Computed values

Within r2SCAN+rVV10, Ba3Ir4Sn4 intermetallic [I-43m] is found to have a calculated VBM–CBM gap of 0.00 eV.
KVO3·H2O [Pnma] was studied in r2SCAN, where its volume per atom equals 12.5 Å^3/atom.
a crystal of GaAs grown at anion share 0 and a temperature of 800 °C, with germanium doping of 10^17.08 per cm³ was studied in VASP (PBEsol), where its decimal logarithm of the hole number density per cubic centimetre equals 17.45, its log10 of the compensating charge density in cm⁻³ equals 12.92, its log10 of the solubility limit in cm⁻³ equals 20.31 and its supersaturation (μ − μ_sat) equals -1.04 eV.
Within HSE06+D3, Tl2Hg3Cl12 [P2/m] is found to have a calculated VBM–CBM gap of 3.32 eV.
Hg2P3Cl [C2/c] was studied in r2SCAN+rVV10, where its calculated density equals 6.70 g/cm^3, its decomposition energy ΔE_d (compound minus competing phases) equals -44 meV per atom and its cohesive energy equals 2.55 eV/atom.
Within r2SCAN+rVV10, the sodium lanthanum selenide NaLaSe2 [R-3m] is found to have a total magnetic moment per atom of 0.00 μB/atom.
Within r2SCAN, the (0001) surface plane of magnesium nickel boride Mg3Ni7B2 [R-3m] (non-spin-polarized) is found to have a specific surface energy of 1.90 J/m2.
Within r2SCAN, the tantalum molybdenum carbide Ta3MoC4 [Pm-3m] is found to have a calculated density of 13.04 g/cm^3, a decomposition energy ΔE_d (compound minus competing phases) of 85 meV per atom, a cohesive energy of 7.96 eV/atom and a density of states at the Fermi energy of 0.40 per eV per atom.